DFT results

| compound | system | theory | remark | initial-state ΔBE(Zn 1s) vs. the Zn mean in the defect-free film [eV] | change in the atom's initial-state Zn 1s binding energy on introducing the defect [eV] |
|---|---|---|---|---|---|
| amorphous phase of In-Ga-Zn-O with 1:3:6 cation stoichiometry | Zn atom (bonded to 4 O; 3.68 Å from the defect) (the lower in shift of 2 such) at an O vacancy holding one H (charge -1; as H on metal; the missing O was bonded to 1 Ga and 3 Zn; nearest metals Zn at 1.4 Å, Zn at 1.4 Å, Zn at 1.6 Å, Zn at 3.4 Å and Zn at 3.4 Å) | r2SCAN | not checked against measurements; a learned potential made the glass; metals trap two of the electrons, and in HSE06 such forms are almost never as stable as charge +1; without the cell's charged background, about 0.2 eV higher per unit of positive charge; with the core hole its sign may differ | 0.01 | 0.08 |
| InGaZnO$_4$ in a low-density amorphous state at 4.75 g/cm³ | Zn atom (bonded to 4 O; 3.36 Å from the defect) at interstitial H (charge +1; as a hydroxyl; nearest metals In at 2.6 Å, In at 2.6 Å, Ga at 2.8 Å, Zn at 3.4 Å and In at 3.5 Å) | r2SCAN | not checked against measurements; a learned potential made the glass; without the cell's charged background, about 0.2 eV higher per unit of positive charge; with the core hole its sign may differ | -0.02 | -0.01 |